{"compound": "monoclinic zirconium(IV) oxide", "system": "(Nb(Zr) + Sc(Zr)) complex, charge +1, spin 1/2, about C1 symmetry, nucleus: Sc with 7 O at 2.12 to 2.31 Å, part of the defect, 2.2 Å from the atom with the most spin", "method": "r2SCAN on HSE06 geometries", "remark": "not checked against measurements; a lower, rearranged state exists", "quadrupole coupling eQVzz/h of ⁴⁵Sc [MHz]": 13.9}